Computed values

gas-phase formation of Ti(OH)4 and HF from Ti(OH)3F and H2O by protonolysis; CCSD(T)//ωB97X-D3(BJ) (remark: the same calculation in ωB97M-V missed its lab check on activation energies; the saddle lies below the separated products; its basis overbinds saddles with such heavy atoms, so the barrier is probably too low); enthalpic barrier at 298 K from infinitely separated reactants along the singlet reaction path 28.0 kJ mol⁻¹
gas-phase reaction of ReCl5 with HN(CH3)2 to form Re(N(CH3)2)Cl4 by proton transfer and HCl elimination; r2SCAN-D4//ωB97X-D3(BJ) (remark: the same calculation in ωB97M-V missed its lab check on activation energies; strong spin-orbit coupling is left out); activation enthalpy at 298 K relative to the separated reactants on the triplet surface -5.2 kJ mol⁻¹
the gas-phase ligand exchange Ti(CH3)2Cp2 + Zn(C2H5)2 → Ti(C2H5)(CH3)Cp2 + Zn(C2H5)(CH3); r2SCAN-D4//ωB97X-D3(BJ) (remark: not checked against measurements); enthalpic barrier at 298 K from infinitely separated reactants along the singlet reaction path 77.5 kJ mol⁻¹
gas-phase protolysis Sc(Me-amd)Cp2 + CH3OH → Sc(Me-amd)(CH3O)Cp + CpH, Me-amd: N,N'-dimethylacetamidinate; PBE0-D3(BJ)//ωB97X-D3(BJ) (remark: the same calculation in ωB97M-V missed its lab check on activation energies); enthalpic barrier at 298 K from infinitely separated reactants along the singlet reaction path 35.0 kJ mol⁻¹
gas-phase formation of SiCl(CH3)(OH)2 and CH4 from SiCl(CH3)2(OH) and H2O by protonolysis; CCSD(T)//ωB97X-D3(BJ) (remark: the same calculation in ωB97M-V missed its lab check on activation energies); enthalpic barrier at 298 K from infinitely separated reactants along the singlet reaction path 170.0 kJ mol⁻¹
gas-phase abstraction MoH2(EtCp)2 + CH3 → MoH2(cyclo[C(CHCH3)CHCHCHCH])(EtCp) + CH4; ωB97M-V//ωB97X-D3(BJ) (remark: this method missed its lab check on activation energies); ΔH‡ (298 K, doublet path, vs. separated reactants) 37.5 kJ mol⁻¹
vapor-phase conversion of CuCl into CuHBrCl via HBr oxidative addition; r2SCAN-D4//ωB97X-D3(BJ) (remark: the same calculation in ωB97M-V missed its lab check on activation energies); activation enthalpy at 298 K relative to the separated reactants on the triplet surface 163.8 kJ mol⁻¹
gas-phase ligand exchange TaH3Cp2 + AlCl3 → TaH2Cp2Cl + AlHCl2; ωB97M-V//ωB97X-D3(BJ) (remark: not checked against measurements; the saddle lies below the separated products); enthalpic barrier at 298 K from infinitely separated reactants along the singlet reaction path 2.9 kJ mol⁻¹
bimolecular gas-phase exchange BBr(CH3)2 + Al(CH3)3 → B(CH3)3 + Al(CH3)2Br; ωB97M-V//ωB97X-D3(BJ) (remark: not checked against measurements); enthalpic barrier at 298 K from infinitely separated reactants along the singlet reaction path -23.9 kJ mol⁻¹
bimolecular gas-phase exchange SnHCl3 + SiH4 → SnH2Cl2 + SiH3Cl; ωB97M-V//ωB97X-D3(BJ) (remark: not checked against measurements); enthalpic barrier at 298 K from infinitely separated reactants along the singlet reaction path 140.2 kJ mol⁻¹
reaction Ni(C3H5)(C5H5) + SiCl4 → NiCl(C5H5) + SiCl3CH2CHCH2 in the gas phase; r2SCAN-D4//ωB97X-D3(BJ) (remark: not checked against measurements); activation enthalpy at 298 K relative to the separated reactants on the triplet surface 140.0 kJ mol⁻¹
gas-phase ligand exchange Rh(Me-amd)(CO)2 + Si2H6 → RhH(CO)2 + CH3NC(CH3)N(CH3)SiH2SiH3, Me-amd: N,N'-dimethylacetamidinate; r2SCAN-D4//ωB97X-D3(BJ) (remark: not checked against measurements; the saddle lies below the separated products); enthalpic barrier at 298 K from infinitely separated reactants along the singlet reaction path 37.7 kJ mol⁻¹
the gas-phase protolysis Mo(N(CH3)2)4 + (CH3)2NNH2 → Mo(CH3N(CH3)NH)(N(CH3)2)3 + HN(CH3)2; r2SCAN-D4//ωB97X-D3(BJ) (remark: the same calculation in ωB97M-V missed its lab check on activation energies; part of the path wasn't followed, so the barrier may be higher); enthalpic barrier at 298 K from infinitely separated reactants along the singlet reaction path 55.0 kJ mol⁻¹
gas-phase abstraction Ru(MeCp)2 + NH2 → Ru(cyclo[C(CH2)CHCHCHCH])(MeCp) + NH3; PBE0-D3(BJ)//ωB97X-D3(BJ) (remark: the same calculation in ωB97M-V missed its lab check on activation energies); ΔH‡ (298 K, doublet path, vs. separated reactants) 11.0 kJ mol⁻¹
the gas-phase protolysis SiH2IOCH3 + CH3OH → SiH2(OCH3)2 + HI; CCSD(T)//ωB97X-D3(BJ) (remark: the same calculation in ωB97M-V missed its lab check on activation energies; its basis overbinds saddles with such heavy atoms, so the barrier is probably too low); enthalpic barrier at 298 K from infinitely separated reactants along the singlet reaction path 37.3 kJ mol⁻¹
the gas-phase ligand exchange GaF3 + SiCl(CH3)3 → GaClF2 + SiF(CH3)3; PW6B95-D3(BJ)//ωB97X-D3(BJ) (remark: not checked against measurements); enthalpic barrier at 298 K from infinitely separated reactants along the singlet reaction path -33.8 kJ mol⁻¹